Within r2SCAN+rVV10, amorphous 79ZrO2–21TiO2 (mol%) (remark: a learned potential made the glass) is found to have a Born effective charge averaged over O atoms of -2.59 e, a Born effective charge averaged over Ti atoms of 4.87 e and a Born effective charge averaged over Zr atoms of 5.29 e.
amorphous 82.4HfO2–17.6Ta2O5 (mol%) was studied in r2SCAN+rVV10 (remark: a learned potential made the glass), where its Born effective charge averaged over Hf atoms equals 5.12 e, its Born effective charge averaged over O atoms equals -2.48 e and its Born effective charge averaged over Ta atoms equals 5.95 e.
Within r2SCAN+rVV10, amorphous As50Se34Te16 (remark: a learned potential made the glass) is found to have a Born effective charge averaged over As atoms of 1.01 e, a Born effective charge averaged over Se atoms of -1.26 e and a Born effective charge averaged over Te atoms of -0.53 e.
Within r2SCAN+rVV10, amorphous 73SnO2–27ZnO (mol%) (remark: a learned potential made the glass) is found to have a Born effective charge averaged over O atoms of -2.07 e, a Born effective charge averaged over Sn atoms of 4.08 e and a Born effective charge averaged over Zn atoms of 2.26 e.
Within r2SCAN+rVV10, amorphous Hf0.74Mg0.19Al0.07O0.744N0.687 (remark: a learned potential made the glass) is found to have a Born effective charge averaged over Al atoms of 2.90 e, a Born effective charge averaged over Hf atoms of 4.67 e, a Born effective charge averaged over Mg atoms of 2.16 e, a Born effective charge averaged over N atoms of -3.13 e and a Born effective charge averaged over O atoms of -2.58 e.
Within r2SCAN+rVV10, amorphous Al0.43B0.31Si0.18Ba0.08O0.874N0.45 (remark: a learned potential made the glass) is found to have a Born effective charge averaged over Al atoms of 2.73 e, a Born effective charge averaged over B atoms of 1.96 e, a Born effective charge averaged over Ba atoms of 2.68 e, a Born effective charge averaged over N atoms of -2.12 e, a Born effective charge averaged over O atoms of -1.85 e and a Born effective charge averaged over Si atoms of 3.19 e.
amorphous Si93Al7 oxynitride with 93% N was studied in r2SCAN+rVV10 (remark: a learned potential made the glass), where its Born effective charge averaged over Al atoms equals 2.80 e, its Born effective charge averaged over N atoms equals -2.44 e, its Born effective charge averaged over O atoms equals -2.06 e and its Born effective charge averaged over Si atoms equals 3.28 e.
amorphous C50Si50 (density 2.86 g/cm³) was studied in r2SCAN+rVV10 (remark: a learned potential made the glass), where its Born effective charge averaged over C atoms equals -2.72 e and its Born effective charge averaged over Si atoms equals 2.72 e.
amorphous Nb51Ti27La22 oxide was studied in r2SCAN+rVV10 (remark: a learned potential made the glass), where its Born effective charge averaged over La atoms equals 4.61 e, its Born effective charge averaged over Nb atoms equals 6.01 e, its Born effective charge averaged over O atoms equals -2.54 e and its Born effective charge averaged over Ti atoms equals 4.99 e.
amorphous 50.4Ta2O5–49.6BaO (mol%) was studied in r2SCAN+rVV10 (remark: a learned potential made the glass), where its Born effective charge averaged over Ba atoms equals 2.86 e, its Born effective charge averaged over O atoms equals -2.26 e and its Born effective charge averaged over Ta atoms equals 5.34 e.
Within r2SCAN+rVV10, amorphous Y90Hf10 oxide (remark: a learned potential made the glass) is found to have a Born effective charge averaged over Hf atoms of 4.76 e, a Born effective charge averaged over O atoms of -2.45 e and a Born effective charge averaged over Y atoms of 3.69 e.
Within r2SCAN+rVV10, amorphous 55.4ZrO2–31.6HfO2–13Ta2O5 (mol%) (remark: a learned potential made the glass) is found to have a Born effective charge averaged over Hf atoms of 5.14 e, a Born effective charge averaged over O atoms of -2.54 e, a Born effective charge averaged over Ta atoms of 5.88 e and a Born effective charge averaged over Zr atoms of 5.19 e.